{"compound": "AlMg2Si", "space_group": "Amm2, no. 38", "system": "lattice parameters set to Mg2GaSi values", "method": "DFT-LDA", "electronic density of states near the Fermi level (within about 0.2 eV) [states/eV per atom]": 0.253, "⟨vF⟩ [10⁵ m/s]": 8.070}
{"compound": "YCu5Te", "space_group": "P4/mmm", "method": "HSE", "electronic density of states near the Fermi level (within about 0.2 eV) [states/eV per atom]": 0.388}
{"compound": "Zr4BN3", "space_group": "Pm-3m, no. 221", "method": "DFT-LDA", "electronic density of states near the Fermi level (within about 0.2 eV) [states/eV per atom]": 0.318}
{"compound": "CaPt2GaSi", "space_group": "I4mm", "method": "r²SCAN", "electronic density of states near the Fermi level (within about 0.2 eV) [states/eV per atom]": 0.518, "direction-averaged Drude plasma frequency [eV]": 4.936, "ab-plane unscreened plasma frequency [eV]": 5.060, "c-axis Drude plasma frequency [eV]": 4.677, "ρ0λ averaged over transport directions [10⁻¹⁶ Ω m²]": 11.98, "product of resistivity and electron mean free path in the ab plane [10⁻¹⁶ Ω m²]": 10.36}
{"compound": "Sn2Sc6C", "space_group": "P-3m1, no. 164", "system": "lattice parameters set to Sc6Sn2O values", "method": "r²SCAN", "electronic density of states near the Fermi level (within about 0.2 eV) [states/eV per atom]": 1.161}
{"compound": "Al7La2Mg", "space_group": "P-4m2, no. 115", "method": "WC", "electronic density of states near the Fermi level (within about 0.2 eV) [states/eV per atom]": 0.537}
{"compound": "HfNi2Si2", "space_group": "I4/mmm", "method": "rev-vdW-DF2+SOC", "electronic density of states near the Fermi level (within about 0.2 eV) [states/eV per atom]": 0.522}
{"compound": "NbCu2", "space_group": "I4/mmm", "method": "vdW-DF", "electronic density of states near the Fermi level (within about 0.2 eV) [states/eV per atom]": 0.824}
{"compound": "MoN", "space_group": "R3m, no. 160", "system": "lattice parameters set to TiN values", "method": "optB88-vdW", "electronic density of states near the Fermi level (within about 0.2 eV) [states/eV per atom]": 0.425, "⟨vF⟩ [10⁵ m/s]": 5.568}
{"compound": "AlIn2Ca3", "space_group": "Cmmm, no. 65", "method": "r2SCAN+rVV10", "electronic density of states near the Fermi level (within about 0.2 eV) [states/eV per atom]": 0.394}
{"compound": "NiTiZrSi3", "space_group": "Amm2, no. 38", "method": "DFT-LDA", "electronic density of states near the Fermi level (within about 0.2 eV) [states/eV per atom]": 0.748}
{"compound": "CuZn2Ga", "space_group": "P4/mmm", "method": "HSE", "electronic density of states near the Fermi level (within about 0.2 eV) [states/eV per atom]": 0.212}
{"compound": "Cu2RhPt", "space_group": "Fm-3m, no. 225", "method": "GGA-PBEsol", "electronic density of states near the Fermi level (within about 0.2 eV) [states/eV per atom]": 1.566, "⟨vF⟩ [10⁵ m/s]": 2.277, "spin polarisation in the vicinity of the Fermi level [%]": -24.78, "second-order elastic constant C11 [GPa]": 214.8, "second-order elastic constant C12 [GPa]": 223.3, "second-order elastic constant C44 [GPa]": 124.4}
{"compound": "CuRuAl2", "space_group": "Fm-3m, no. 225", "system": "lattice parameters set to Ti2RuCu values", "method": "DFT-LDA", "electronic density of states near the Fermi level (within about 0.2 eV) [states/eV per atom]": 0.417, "⟨vF⟩ [10⁵ m/s]": 6.735}
{"compound": "Rh3Zr2Y", "space_group": "P4/mmm, no. 123", "method": "HSE", "remark": "doubtful", "electronic density of states near the Fermi level (within about 0.2 eV) [states/eV per atom]": 0.618}
{"compound": "AuPt2Hf", "space_group": "I4/mmm, no. 139", "system": "+1% (001) biaxial strain", "method": "r2SCAN+D3(BJ)-ATM", "electronic density of states near the Fermi level (within about 0.2 eV) [states/eV per atom]": 0.271, "⟨vF⟩ [10⁵ m/s]": 7.222, "E_strained − E_unstrained [meV atom⁻¹]": 2.837, "avg. in-plane stress (+ = tension) [GPa]": 2.792}
{"compound": "AlZr2", "space_group": "I4/mcm, no. 140", "system": "lattice parameters set to Zr2Si values", "method": "r²SCAN", "electronic density of states near the Fermi level (within about 0.2 eV) [states/eV per atom]": 0.926, "direction-averaged Drude plasma frequency [eV]": 3.931, "ab-plane unscreened plasma frequency [eV]": 3.572, "c-axis Drude plasma frequency [eV]": 4.564, "ρ0λ averaged over transport directions [10⁻¹⁶ Ω m²]": 12.53, "product of resistivity and electron mean free path in the ab plane [10⁻¹⁶ Ω m²]": 15.07}
{"compound": "La4N3", "space_group": "Pm-3m, no. 221", "system": "lattice parameters set to Y4N3 values", "method": "r²SCAN", "electronic density of states near the Fermi level (within about 0.2 eV) [states/eV per atom]": 0.348}
{"compound": "CaPtCu2", "space_group": "R3m", "system": "on the lattice of CaNiCu2", "method": "r²SCAN", "electronic density of states near the Fermi level (within about 0.2 eV) [states/eV per atom]": 0.373, "⟨vF⟩ [10⁵ m/s]": 6.184}
{"compound": "Sn3Ge2Pb", "space_group": "I-4m2", "method": "rev-vdW-DF2", "electronic density of states near the Fermi level (within about 0.2 eV) [states/eV per atom]": 0.158, "Hill-averaged shear modulus GH [GPa]": 19.28, "Hill Young's modulus EH [GPa]": 49.04, "second-order elastic constant C11 [GPa]": 64.31, "second-order elastic constant C12 [GPa]": 16.93, "second-order elastic constant C13 [GPa]": 26.57}
{"compound": "AlAuMgCa", "space_group": "Cmc2_1, no. 36", "method": "rev-vdW-DF2", "electronic density of states near the Fermi level (within about 0.2 eV) [states/eV per atom]": 0.440}
{"compound": "Al2Pt2LaSc", "space_group": "P-3m1, no. 164", "system": "under an applied pressure of 4 GPa", "method": "WC", "electronic density of states near the Fermi level (within about 0.2 eV) [states/eV per atom]": 0.695}
{"compound": "AlAu3", "space_group": "P4/mmm, no. 123", "method": "vdW-DF-cx", "electronic density of states near the Fermi level (within about 0.2 eV) [states/eV per atom]": 0.333}
{"compound": "ScHf4N4", "space_group": "I4/m", "method": "HSE", "electronic density of states near the Fermi level (within about 0.2 eV) [states/eV per atom]": 0.274}
{"compound": "ZnAu7", "space_group": "Fm-3m, no. 225", "method": "MS0", "electronic density of states near the Fermi level (within about 0.2 eV) [states/eV per atom]": 0.313}
{"compound": "LuAl2Si2", "space_group": "P-3m1", "system": "-0.8% biaxial strain in the (0001) plane", "method": "r2SCAN+SOC", "electronic density of states near the Fermi level (within about 0.2 eV) [states/eV per atom]": 0.289, "E_strained − E_unstrained [meV atom⁻¹]": 1.242, "avg. in-plane stress (+ = tension) [GPa]": -1.387}
{"compound": "Zr2AuCu", "space_group": "P4/mmm", "method": "OFR2", "electronic density of states near the Fermi level (within about 0.2 eV) [states/eV per atom]": 1.153, "⟨vF⟩ [10⁵ m/s]": 2.655}
{"compound": "CoAl", "space_group": "P4/mmm", "method": "r²SCAN", "electronic density of states near the Fermi level (within about 0.2 eV) [states/eV per atom]": 0.387, "⟨vF⟩ [10⁵ m/s]": 2.969, "direction-averaged Drude plasma frequency [eV]": 3.830, "ab-plane unscreened plasma frequency [eV]": 3.798, "ρ0λ averaged over transport directions [10⁻¹⁶ Ω m²]": 19.39, "product of resistivity and electron mean free path in the ab plane [10⁻¹⁶ Ω m²]": 19.72}
{"compound": "AgAu3", "space_group": "Pmm2, no. 25", "system": "under an applied pressure of 4.5 GPa", "method": "r2SCAN+SOC", "electronic density of states near the Fermi level (within about 0.2 eV) [states/eV per atom]": 0.318, "⟨vF⟩ [10⁵ m/s]": 10.31}
{"compound": "LuCaSeS", "space_group": "R3m, no. 160", "method": "WC", "electronic density of states near the Fermi level (within about 0.2 eV) [states/eV per atom]": 0.334, "⟨vF⟩ [10⁵ m/s]": 6.475}
{"compound": "CuAg4", "space_group": "Immm, no. 71", "method": "DFT-LDA", "electronic density of states near the Fermi level (within about 0.2 eV) [states/eV per atom]": 0.260}
{"compound": "ordered HfPtZn0.5Hg0.5", "space_group": "C2/m, no. 12", "system": "+1.6% (001) biaxial strain", "method": "GGA-PBEsol", "electronic density of states near the Fermi level (within about 0.2 eV) [states/eV per atom]": 0.395, "E_strained − E_unstrained [meV atom⁻¹]": 6.937, "avg. in-plane stress (+ = tension) [GPa]": 3.846}